First-principles data

| Compound | Symmetry | Method | Minimum anti-site pair energy [eV] |
|---|---|---|---|
| ErZn₁₂ | I4/mmm | r²SCAN | 1.75 |